DFT results

derived from G0W0 with the Bethe-Salpeter equation (from r2SCAN) and from G₀W₀@r2SCAN predicts that tetragonal GaOF (#92) has a ratio of the binding energy Eb of the lowest singlet exciton to the smallest direct G0W0 quasiparticle gap of 8.3 %. derived from the Wannier-Mott model (on r2SCAN's masses and permittivity) and from G₀W₀@r2SCAN gives orthorhombic GaTeCl (#58) a ratio of the binding energy Eb of the lowest singlet exciton to the smallest direct G0W0 quasiparticle gap of 2.3 %.